Simulation summary

Task: estimate the DFT (PBEsol) result for the neutral Al vacancy in intermetallic Ca3Pd4Al4 (space group I-42m, No. 121) (supercell size: 33 atoms, reference: pure elements).
Answer: defect formation energy 1.4 eV

Task: estimate the SevenNet-l3i5 (machine-learned potential) result for neutral W on the Ta site (site 1 of 2) in tantalum tungsten molybdenum phosphide TaWMoP3 (space group Pmm2, No. 25) (supercell size: 48 atoms, reference: pure elements).
Answer: defect formation energy 1.1 eV

Task: estimate the DFT (PBEsol) result for neutral Ge on the Pd site (4-fold site) in calcium palladium gallium germanide CaPd2GaGe (space group P4/nmm, No. 129) (supercell size: 30 atoms, reference: pure elements).
Answer: defect formation energy 0.9 eV

Task: estimate the AM05 result for a neutral In self-interstitial in ordered In0.5Ga0.5P (space group Cm, No. 8) (supercell size: 32 atoms, reference: pure elements) (remark: doubtful: it includes the strain energy of another functional's geometry).
Answer: defect formation energy 3.5 eV

Task: estimate the DFT (PBEsol) result for the neutral Al vacancy in iron monoaluminide (space group Imma, No. 74) (Fe-rich environment, 36 atoms per supercell).
Answer: defect formation energy 2.0 eV

Task: estimate the PET-OMAD-S (machine-learned potential) result for the neutral In vacancy (site 2 of 4) in In6P2As3Sb (space group Pmm2, No. 25) (supercell size: 24 atoms, reference: pure elements).
Answer: defect formation energy 3.7 eV

Q: What does MACE-MPA-0 (machine-learned potential) give for a neutral Zn vacancy in Ti5ZnAl4 (space group P4/mmm) (40-atom cell, from the pure elements)?
A: The defect formation energy is 2.1 eV.

Q: What does MACE-MPA-0 (machine-learned potential) give for the neutral Ga vacancy (4-fold site) in intermetallic Ba2Au4Ga3Sn (space group P-4m2, No. 115) (supercell size: 30 atoms, reference: pure elements)?
A: The defect formation energy is 0.6 eV.